DFT results

Calculations on a recoiling N atom in AlN (space group P63mc) (wurtzite structure, bonded to 4 Al, 192-atom cell at 0 K, kicked along [0.11 0.08 -0.19 -1], 10° from pointing at a bonded neighbour, on a line that passes 0.3 Å from the Al atom 1.9 Å ahead) with r2SCAN molecular dynamics (remark: not checked against measurements; from the kinematics of one head-on collision with a free atom) yield a minimum hydrogen ion kinetic energy to reach the recoil threshold for any stable defect of 196 eV, a minimum helium ion kinetic energy to reach the recoil threshold for any stable defect of 71.0 eV, a minimum boron ion kinetic energy to reach the recoil threshold for any stable defect of 49.9 eV, a minimum fluorine ion kinetic energy to reach the recoil threshold for any stable defect of 50.2 eV, a minimum argon ion kinetic energy to reach the recoil threshold for any stable defect of 63.9 eV and a minimum arsenic ion kinetic energy to reach the recoil threshold for any stable defect of 92.5 eV.

With transition-state theory on r2SCAN+rVV10 (no better than guessing on published processes), we obtain for the initial uptake of MoCl5 after the inhibitor bis(dimethylamino)dimethylsilane (100 Pa; a full layer wherever it stays) on bare Mo(110) surface against an AlN(0001) surface with mixed NH₂/NH₃ termination, three NH₂ for every NH₃ on the top Al atoms (precursor supplied at 10 Pa) (remark: this method missed its lab check on sticking probabilities; first steps on ideal surfaces, not a film's selectivity; this approach missed its lab check on selectivity; uptake on AlN may be too low; uptake on Mo(110) is rough) a log10 of the uptake selectivity for Mo(110) over AlN (ratio of rates) at 250 °C of 3.2, a log10 of the uptake selectivity for Mo(110) over AlN (ratio of rates) at 400 °C of 3.6 and a log10 of the uptake selectivity for Mo(110) over AlN (ratio of rates) at 550 °C of 3.8.

With ωB97M-V without VV10//ωB97X-D3(BJ), we obtain for gaseous Ru(CO)2(N2) (name: dicarbonyl(dinitrogen)ruthenium) (remark: not checked against measurements) a mean static electronic polarizability volume α′ of 13.4 Å3.

Calculations on the transition state of the gas-phase reaction Ru(C2H5)Cp(CO)2 + cyclo[NHSiH2NHSiH2] → Ru(cyclo[NSiH2NHSiH2])Cp(CO)2 + C2H6 (singlet path; second reactant: a molecular model of a silazane ring of two Si; surface modeled: silicon nitride) with ωB97X-D3(BJ) yield an imaginary frequency magnitude of 1269 cm^-1, a r(Ru–H) for the extra bond linking the two reactants of 1.79 Å, a Mayer bond order of the additional Ru–H bond between the two reactants of 0.25 and a Hirshfeld charge of the first reactant fragment of 0.19 e.

With PBEsol, we obtain for the band of the O-H stretch of hydrogen-bonded OH bonded to Si (one mode per cell) at the reacting site after the step Hf-O-H* + HfCl4 → Hf-O-HfCl3* + HCl (earlier: HfCl4 binds at O-H and loses Cl as HCl, then H2O replaces the grafted group's Cl with OH, releasing HCl (three times)) on α-cristobalite SiO₂(101) with a single-silanol density of 4.9 nm⁻² (cell area 1.6 nm²) (remark: such values missed their lab check in r2SCAN+rVV10; the product may have lower forms) a harmonic frequency of 3301 cm^-1.

With HSE06, we obtain for oxygen vacancy in amorphous InGaZnO₄ (cooling rate 3 K/ps) (structure 8, 168 atoms per cell) (remark: a learned potential made the glass; not checked against measurements; the RPA puts such levels lower in energy; corrected for the glass's own relaxation) a +2/0 transition level depth below the conduction band edge, from the global-minimum site of each charge state of -0.24 eV.

With transition-state theory on optB88-vdW//r2SCAN+rVV10, we obtain for the reaction O-H* + Ru(tmm)(CO)3 → O-Ru(CO)3(tmm·H)* (Ru(tmm)(CO)3 = tricarbonyl(trimethylenemethane)ruthenium) at a full inhibitor layer of butylphosphonic acid (bound by BuPO3H2 + OH* → PC4H10O3* + H2O; 3.3 per nm²), less one molecule per cell, on a-HfO₂ with an OH site density of 6.7 sites/nm² (1.19 nm² surface unit cell, gas-phase pressure of 10 Pa) (remark: not checked against measurements; a product has no bond to the surface, and might desorb; from a constrained structure, not a true saddle; one patch of a glass that a learned potential made; the product can fall back, so it assumes a further step that takes 1 s; the true top may be higher; with estimated vibrations) a log10 of the site-normalized net reaction rate in s⁻¹ at 150 °C, with competing channels neglected of -6.6, a log10 of the site-normalized net reaction rate in s⁻¹ at 250 °C, with competing channels neglected of -8.1 and a log10 of the site-normalized net reaction rate in s⁻¹ at 350 °C, with competing channels neglected of -9.1.

Calculations on interstitial Ru in diamond cubic Si (space group Fd-3m) (charge -1, spin 1/2, about D2d symmetry, nucleus: Si with 4 Si at 2.35 to 2.36 Å, 5.94 Å from the atom with the most spin, mean of 4 alike) with r2SCAN on HSE06 geometries (remark: the isotropic part lacks core polarization) yield a ²⁹Si isotropic hf coupling (Axx + Ayy + Azz)/3 of 5.07 MHz and an A_dip(²⁹Si) (A∥ = A_iso + 2A_dip) of -0.29 MHz.

Calculations on the reaction La-O + NH3 → La-NH2 + H-O of one molecule with one La-O bond in LaAlO₃ in non-crystalline form (bond with the minimum transition-state energy among those sampled) with r2SCAN+rVV10 (remark: barely checked against measurements; a learned potential made the glass; probably about 0.2 eV too low, to judge by coupled cluster on molecules; the search is unsure in glasses with a metal; the attacked bond doesn't fully break) yield an activation energy relative to the molecule's lowest-energy state next to the bond of 0.44 eV.

Calculations on a Ru atom (in C5H5Ru; bonded to 5 C, and to 4 W of the surface) of the adsorbed product of the step RuCp2 → Ru(C5H5)* + C5H5* on clean W(110) (areal coverage of 0.88 per square nanometer) with r2SCAN+rVV10 (remark: the product may have lower forms) yield a length of the shortest ruthenium–carbon bond of 2.31 Å, a d_max(Ru–C) of 2.34 Å, a minimum adsorbate–substrate bond length d(Ru–W) of 2.44 Å, a longest adsorbate–surface Ru–W bond of 2.90 Å and a vertical distance above the highest heavy atom of the adsorbate-free surface of 1.9 Å.

With r²SCAN, we obtain for a freestanding 0.64-nm-thick (100)-oriented thin film of cubic titanium nitride (TiN) (space group Fm3̄m) (thickness: 3 atomic layers, adsorbate: F (ordered, top side only), coverage: 5.6 atoms/nm²) a relaxed interlayer spacing d_1,2 (layers numbered from the top) of 2.129 Å and a relaxed interlayer spacing d_2,3 (layers numbered from the top) of 2.099 Å.

Calculations on the gas-phase dissociative ionization e⁻ + GeMe3(iPr) → GeMe2(iPr) + CH3⁺ + 2 e⁻ with B2GP-PLYP-D3(BJ)//ωB97X-D3(BJ) (remark: not checked against measurements) yield a 0 K thermochemical threshold energy of 13.17 eV.

Calculations on Al(C2H5)3Cl adsorbed on Al-terminated Al3Ti(110) with RPBE//rev-vdW-DF2 (remark: the same calculation in rev-vdW-DF2 missed its lab check) yield a formation energy w.r.t. Al(s) + CH₄(g) + HCl(g) + H₂(g) of 3.78 eV.

Calculations on the reaction Mo((CH3)3CN)2(N(CH3)2)2* → Mo(CH3C(CH2)(CH3)N)((CH3)3CN)(N(CH3)2)2* + H* on Mo(321) with rev-vdW-DF2 (remark: this method missed its lab check) yield a transition-state energy relative to the adsorbed reactant of 0.53 eV and an ETS − E(gas-phase reactant) of -4.08 eV.

With ωB97X-D3(BJ), we obtain for gaseous BOF2⁺ (triplet, cation of: difluorooxoboron) a B Hirshfeld charge of 0.60 e, an O Hirshfeld charge of 0.43 e, a q_Hirshfeld per F atom of -0.02 e, a B Hirshfeld spin population of 0.05, an O Hirshfeld spin population of 1.90 and a Hirshfeld spin population on each F atom of 0.03.

Calculations on atomic O adsorbed on bare hexagonal La2O3(0001) (surface concentration 0.83E14 cm-2) with r2SCAN+rVV10 yield a surface distortion energy of 0.72 eV, an interaction energy of adsorbate and substrate frozen in their adsorbed geometries of -3.56 eV, a non-local dispersion part of the adsorption energy of -0.08 eV, a ZPE change on adsorption of 0.07 eV and a highest normal-mode wavenumber of the adsorbate in the harmonic approximation of 924 cm^-1.

Calculations on 3C-SiC:P (F-43m, [P] = 1.5×10²¹ cm⁻³, 3.12% of Si sites) (neutral dopants in a periodic supercell, undoped r2SCAN lattice parameters, without SOC) with r²SCAN (remark: not checked against measurements) yield a Fermi level position above the CBM (pristine host, same electron density, compensating jellium) of 0.644 eV.

Calculations on BH2N(C(CH3)(NCH3))(CH3) adsorbed on Ru(10-15) with optB88-vdW//rev-vdW-DF2 (remark: the same calculation in rev-vdW-DF2 missed its lab check on binding energies) yield a harmonic Gibbs free energy of adsorption at 10 Pa and 200 °C of -1.92 eV, a harmonic Gibbs free energy of adsorption at 10 Pa and 300 °C of -1.59 eV and a harmonic Gibbs free energy of adsorption at 10 Pa and 400 °C of -1.27 eV.

Calculations on Sc_Zr in orthorhombic zirconium dioxide (ZrO₂) (space group Pca2₁) with HSE06 (remark: not checked against measurements) yield a maximum stable charge state, q_max of 1 e and a lowest thermodynamically stable charge state of -1 e.

Calculations on the reaction Si-C + HCl → Si-Cl + H-C of one molecule with one Si-C bond in hybrid organosilica glass (SiCOH) with CH₂ substituted for one in four bridging oxygens (simulation cell Si₃₂C₁₆O₄₈H₃₂) (at one 1.9 Å bond picked for a low product, with the attacked Si bonded to 1 O and 3 C, and the leaving C to 2 H and 2 Si at angles of 108°, 109° and 117° to the bond, at the transition state) with r2SCAN+rVV10 (remark: the glass is a bond-switching model) yield a ν_imag (rest of the glass frozen) of 715 cm^-1, a Si(attacked)–C(leaving) distance of 2.24 Å, a r(Si_attacked–Cl_molecule) of 2.81 Å, a Cl(molecule)–H(transferred) distance of 1.64 Å and a C(leaving)–H(transferred) distance of 1.32 Å.

Calculations on the gas-phase dissociative ionization e⁻ + SnCl3(NiPr2) → SnCl2(NiPr2)⁺ (as loosely held pieces) + Cl + 2 e⁻ with ωB97M-V//ωB97X-D3(BJ) (remark: not checked against measurements) yield a 0 K thermochemical threshold energy of 8.97 eV.

With r²SCAN, we obtain for a-In-Ga-Zn-O (In:Ga:Zn = 10:1:1) containing an O_i defect (site that forms a peroxide in charge state 0, with one O bonded to Zn at 2.10 Å and In at 2.28 Å and the other to In at 2.18, 2.19 and 2.37 Å, EF at the CBM, relative to ½O₂) (remark: a learned potential made the glass; not checked against measurements, and a related check on crystals missed; one site in one model) a charged-state formation energy (q = 0) of 0.81 eV.

Calculations on gaseous SiH(NMe2)2 (name: bis(dimethylamido)hydridosilicon) with CCSD(T)//ωB97X-D3(BJ) (remark: not checked against measurements) yield an ionization energy without geometry relaxation of 6.61 eV, an AIE of 5.38 eV, a VEA of 0.27 eV, an adiabatic electron affinity Eea of 1.06 eV and a VDE (anion) of 1.96 eV.

Calculations on the gas-phase reaction AlH(N(CH3)2)2 → Al(N(CH3)2)2 + H with RPBE//PBE0-D3(BJ) (remark: not checked against measurements) yield a molar enthalpy of reaction at 298 K of 332.7 kJ mol⁻¹.